When InAl3P3As in Pmm2 (+1.5% biaxial strain in the (001) plane) is calculated with PBEsol, the lowest q = 0 optical phonon frequency ν_opt (minus sign if imaginary) is 71.51 1/cm, the ⟨ε∞⟩ is 9.290 and the n_avg (long-wavelength limit, mean over directions) is 3.048.
We ran r2SCAN on orthorhombic zirconium hafnium nickel silicide (ZrHfNiSi₃) in Amm2, #38 and found that its lowest q = 0 optical phonon frequency ν_opt (minus sign if imaginary) is 112.6 1/cm.
We ran MACE-MPA-0 (machine-learned potential) on SrH2CdO2Cl2 in P3m1 and found that its lowest q = 0 optical phonon frequency ν_opt (minus sign if imaginary) is 27.77 1/cm.
We ran r2SCAN on monoclinic tungsten tantalum carbide (W₂Ta₂C₃) in C2/m, #12 and found that its lowest q = 0 optical phonon frequency ν_opt (minus sign if imaginary) is 113.6 1/cm.
When tetragonal Ni-Au compound Ni₂Au in I4/mmm, #139 is calculated with PBEsol, the lowest q = 0 optical phonon frequency ν_opt (minus sign if imaginary) is 126.3 1/cm.
When cubic Rh-Cu compound RhCu₇ in Fm-3m, #225 is calculated with PBEsol, the lowest q = 0 optical phonon frequency ν_opt (minus sign if imaginary) is 109.2 1/cm, the electron-phonon coupling constant λ is 0.143 and the mean free path of electrons at 300 K is 17.47 nm.
When cubic iridium germanide (IrGe) in P2₁3, #198 is calculated with r2SCAN, the lowest q = 0 optical phonon frequency ν_opt (minus sign if imaginary) is 89.08 1/cm.
We ran r2SCAN+D3(BJ) on tetragonal Au₂BrI in P-42₁m, #113 (ε_[110] = +1%, uniaxial) and found that its lowest q = 0 optical phonon frequency ν_opt (minus sign if imaginary) is 19.30 1/cm.
When orthorhombic Ni-Al compound Ni₂Al in Cmc2₁, #36 (at 2.5 GPa) is calculated with r2SCAN, the lowest q = 0 optical phonon frequency ν_opt (minus sign if imaginary) is 80.53 1/cm.
When rhombohedral Ca₂TlIO₆ in R3, #146 is calculated with PBEsol, the lowest q = 0 optical phonon frequency ν_opt (minus sign if imaginary) is 64.03 1/cm.
When monoclinic Y₆P₃TeSe₂ in C2/m, #12 is calculated with r2SCAN, the lowest q = 0 optical phonon frequency ν_opt (minus sign if imaginary) is 96.05 1/cm.
When AgCuGa2O4 in P-6m2 (-3.6% biaxial strain in the (0001) plane) is calculated with PET-OMat-S (machine-learned potential), the lowest q = 0 optical phonon frequency ν_opt (minus sign if imaginary) is 42.51 1/cm.
When monoclinic Sr₂SiGeO₆ in P2₁, #4 is calculated with PBEsol, the lowest q = 0 optical phonon frequency ν_opt (minus sign if imaginary) is 49.33 1/cm, the ⟨ε∞⟩ is 3.124 and the n_avg (long-wavelength limit, mean over directions) is 1.768.
We ran MACE-MPA-0+D3(BJ) (machine-learned potential) on cubic KLiSeO₄ in F-43m, #216 and found that its lowest q = 0 optical phonon frequency ν_opt (minus sign if imaginary) is -150.8 1/cm.
We ran PBEsol on trigonal gallium aluminum nitride (GaAl₃N₄) in P3m1, #156 (at 20 GPa) and found that its lowest q = 0 optical phonon frequency ν_opt (minus sign if imaginary) is 128.2 1/cm, its direction-averaged lattice contribution to the thermal conductivity at 300 K is 184.9 W/(m K), its κ_lat ⊥ c at 300 K is 227.0 W/(m K), its c-axis lattice thermal conductivity at 300 K is 100.7 W/(m K) and its average lattice thermal conductivity of the isotopically pure crystal at 300 K is 193.8 W/(m K).
We ran rVV10 on Sr2TeI2 in P-3m1 and found that its lowest q = 0 optical phonon frequency ν_opt (minus sign if imaginary) is 45.50 1/cm.